First-principles data

crystal; symmetry; case; theory; remark; result
Bi2S3 (bismuth sulphide); R-3m; (0001)-oriented surface, S-terminated, with Bi beneath, from the bulk band edges; r2SCAN+rVV10; -; ionization potential 6.3 eV
GaN (gallium mononitride); -; calcium-for-gallium substitution neighboring a germanium-for-gallium substitution (Ca_Ga–Ge_Ga); HSE; -; "binding energy Eb (isolated defects minus complex) for (Ca_Ga-Ge_Ga)• from Ca_Ga× + Ge_Ga• 0.23 eV; binding energy Eb (isolated defects minus complex) for (Ca_Ga-Ge_Ga)× from Ca_Ga′ + Ge_Ga• 0.55 eV"
Li5 O6 Re1; C2/m; native lithium interstitial (Li_i); r2SCAN with HSE06 band edges; further charges may be stable; "zero-phonon line for hole capture in charge state 0 2.75 eV; reorganization energy for hole capture by the q = 0 defect 0.85 eV; mean phonon energy of the q → q + 1 hole-capture transition with q = 0 86 meV; Huang–Rhys factor (lower bound) for hole capture in the 0 charge state 10.0; crossing-point barrier for nonradiative multiphonon hole capture by the center in charge state 0 1.06 eV; PL band maximum ħω_max for radiative capture of a VBM hole in charge state 0 1.90 eV"
CaV0.25Sc1.75O4; P21/c; random alloy; r2SCAN+U; -; "⟨dNN(V–O)⟩ 2.07 angstrom; ⟨dNN(Sc–O)⟩ 2.12 angstrom"